crystal & space group & case & method & remark & γ$_{surf}$ [J/m2] \\
\hline
Ba2SeTe & Pmmn & (100) surface, 11.9 Å film & HSEsol & doubtful: it includes the strain energy of another functional's geometry & 0.63 \\
Rh$_{2}$Cu$_{5}$(110) slab & C2/c & 8.3 Å film & LDA & doubtful: it includes the strain energy of another functional's geometry & 2.68 \\